Calculated properties

At the DFT (PBEsol) level, an uncharged 180° domain wall in an SnS-type monolayer of SnS (at +4% strain along the armchair axis with the other axis held, started between two rows, two walls per 10 cells) (remark: not checked against measurements; the wall may be at a saddle, and functionals differ widely) shows a σDW (negative if stripe domains are more stable) of 23.75 meV/Å, a wall width (from the steepest gradient between rows) of 8.3 Å and a polar displacement ratio u_max/u0 (peak between walls over uniform layer) of 0.96.
According to r²SCAN+rVV10, an uncharged 180° domain wall in an NbOI2-type monolayer of NbOBr2 (started between two pairs of chains, two walls per 4 cells) (remark: not checked against measurements; the wall may be at a saddle, and functionals differ widely) has a σDW (negative if stripe domains are more stable) of 0.16 meV/Å, a wall width (from the steepest gradient between rows) of 4.0 Å and a polar displacement ratio u_max/u0 (peak between walls over uniform layer) of 1.